Simulation summary

Within PBEsol, diffusion of O atoms along the Σ5 (310) symmetric tilt grain boundary ([001] tilt axis) in bcc Ta (remark: the same calculation in r2SCAN missed its lab check) is found to have an energy of the substitutional O above the most stable state of O there of 0.64 eV and an energy of the interstitial O above the most stable state of O there of 0.00 eV.